Task: estimate the HISS result for an O vacancy in amorphous In-Ga-Zn oxide (In:Ga:Zn = 1:2:1) (171-atom sample no. 4, Fermi level at the conduction band minimum, against ½O2) (remark: a learned potential made the glass; not checked against measurements).
Answer: E_form (q = +2, most stable site) 3.08 eV and E_form (q = 0, most stable site) 3.33 eV

Task: estimate the ωB97M-V//r2SCAN+rVV10 result for the reaction O-HfCl3* + H2O → O-HfCl2(OH)* + HCl (co-reactant's ligand exchange; following O-H* + HfCl4 → O-HfCl3* + HCl; the grafted Hf is bonded to two O and one OH of the surface) on hydroxylated monoclinic-phase ZrO2 (001), bridging OH site density 7.5 per nm² (slab model with a 1.07 nm² lateral cell) (remark: not checked against measurements).
Answer: adsorption energy prior to reaction, negative for binding -1.27 eV

Task: estimate the dielectric-dependent r2SCAN hybrid on r2SCAN geometries result for the Frank partial at the edge of a vacancy-type faulted loop in cadmium(II) telluride (F-43m) (1/3⟨111⟩ partial dislocation, line along ⟨110⟩, fault in the (111) plane, core configuration of lowest energy found, periodic dipoles with 22 Å between cores) (remark: the same calculation in HSE06 missed its lab check).
Answer: highest occupied level relative to the bulk VBM, over both cores (bulk band gap 1.82 eV) 0.86 eV and lowest empty electronic level of the two cores, referenced to the bulk E_v (E_g,bulk = 1.82 eV) 1.79 eV

Task: estimate the transition-state theory on optB88-vdW//r2SCAN+rVV10 result for methanesulfonic acid adsorbed on W (110), bare (cell footprint 1.13 nm², gas pressure set to 10 Pa) (remark: not checked against measurements; a lower, reacted state exists).
Answer: log10 θ_eq of the intact molecule at 250 °C, neglecting reactions -3.0

Task: estimate the DD-PBE0 on HSE06 geometries result for the V_Ga defect in α-gallium mononitride (charge -2, spin 1/2, about Cs symmetry, nucleus: Ga with 4 N at 1.92 to 1.96 Å, 1.92 Å from the atom with the most spin, mean of 2 alike) (remark: the isotropic part lacks core polarization).
Answer: isotropic hyperfine parameter a(⁶⁹Ga) -97.3 MHz and ⁶⁹Ga anisotropic hyperfine parameter b (A∥ = a + 2b) 0.99 MHz

Task: estimate the r2SCAN+rVV10 result for one W atom on free-standing monolayer 1H-WSe2 with a vacancy of one W and three of its Se neighbours (cut from the upper face) (remark: not checked against measurements; leaving the opening costs more).
Answer: energy barrier for passing through the monolayer from its lowest-energy site 1.41 eV

Task: estimate the r2SCAN meta-GGA result for a Ga atom (with a share of the trapped electrons; neighbours O at 1.83, 1.83 and 1.93 Å; nearest metal Zn at 2.64 Å; 1.58 Å from the defect) at an O vacancy (charge 0; the missing O was bonded to 1 Ga and 3 Zn; nearest metals Ga at 1.6 Å, Zn at 1.6 Å, Zn at 1.9 Å, Zn at 2.5 Å and Zn at 3.3 Å) in a-In–Ga–Zn–O with cation ratio In:Ga:Zn = 1:3:6 (remark: a learned potential made the glass).
Answer: Δn_s in the atomic sphere relative to the same atom without the defect 0.06

Task: estimate the r2SCAN+rVV10 result for the 4-cation-layer free-standing (0001) slab of hexagonal wurtzite AlN (P63mc) (2×2 supercell, 3 F⁻ adsorbed on the positive surface and as many H⁺ on the negative surface per 33 Å² cell) (remark: not checked against measurements).
Answer: mid-film polar off-centering as a proportion of bulk, measured along the bulk off-centering direction 104 %, magnitude of the in-plane relative cation–anion displacement in the middle of the slab 0.002 Å and surface-normal component of the polar displacement at mid-thickness (cations vs. anions, toward the positive face) 0.611 Å

Task: estimate the scalar-relativistic r2SCAN result for a pair of neutral In and Bi atoms in vacuum (putative electronic ground state).
Answer: highest occupied molecular orbital energy at a separation of 2.6 Å -4.50 eV

Task: estimate the r2SCAN ΔSCF on HSE06 geometries result for a C atom (bonded to 1 H at 1.08 Å and 3 Si at 1.86 to 1.88 Å; bonded to the added H; 3.9 Å into the 4H-SiC from the interface at the Si face (0001) of 4H-SiC) (the lower in binding energy of 2 such) at a Si vacancy with added 4 H (charge 0; 3.2 Å into the 4H-SiC from the interface at the Si face (0001) of 4H-SiC) in a stack of SiO2 on polar 4H-SiC surfaces (remark: atoms' shifts narrowly missed their lab check; one small model of the interface).
Answer: defect-induced shift in the C 1s binding energy of the same atom 0.05 eV

Task: estimate the ωB97M-V//ωB97X-D3(BJ) result for the gas-phase dissociation SnMe(NMe2)⁻ → Sn(NMe2) + CH3⁻ (remark: not checked against measurements).
Answer: dissociation energy at 0 K 2.85 eV

Q: What does HSE06 on r2SCAN geometries give for an O atom (bonded to 4 Zn; 3.06 Å from the defect) at interstitial H (charge -1; as H on metal; nearest metals Ga at 1.6 Å, Zn at 2.1 Å, Zn at 3.0 Å, In at 3.2 Å and Zn at 3.3 Å) in a-In–Ga–Zn–O with cation ratio In:Ga:Zn = 1:1:2 (remark: such values missed their lab check; a learned potential made the glass; usually not the lowest form at this charge; includes a lasting rearrangement of the glass; the sign means little, as η is near 1)?
A: The ¹⁷O C_Q is 1.16 MHz.